Compound & Theory & Result \\
\hline
tin dopant replacing silicon at site 1 of atomic plane 4 (coordinated by 4 Si) at the interface between silicon and amorphous Ti0.50Si0.50, sample 14 & r2SCAN (our DFT code, on VASP's structure) & bulk-to-site segregation energy -0.06 eV; n-SBH change 0.015 eV \\
a Σ13(510) grain boundary in W with S in hole 3 and S for its tight atom, in a 2-fold cell & PET-MAD (a learned potential, grain ang: 18, relaxed ang: 13) & segregation energy per point defect -2.00 eV; GB energy 0.95 J/m2; excess volume per unit grain boundary area 0.769 Å \\
O/Pt(111) system after a total O2 exposure of 30 L at T = 200 K & BEEF-vdW (VASP) & adsorption energy of the last O atoms added -0.95 eV; average adsorption energy E_ads per oxygen adatom -0.95 eV \\
second structural variant of the Σ9(114) boundary in molybdenum with sulfur occupying interstice 1 & LDA (CP2K, on a learned potential's structure, mesh ang: 28, transmission mesh ang: 130) & GB resistance-area product (RA) 1.188 fΩ m² \\